Simulation summary

Compound	Space group	Theory	Stiffness coefficient c$_{11}$ [GPa]	Stiffness coefficient c$_{12}$ [GPa]	Stiffness coefficient c$_{13}$ [GPa]	Stiffness coefficient c$_{22}$ [GPa]	Stiffness coefficient c$_{23}$ [GPa]	Stiffness coefficient c$_{33}$ [GPa]
Ti$_3$NbSn$_2$	#65	r²SCAN	169	95.4	115	203	81.2	166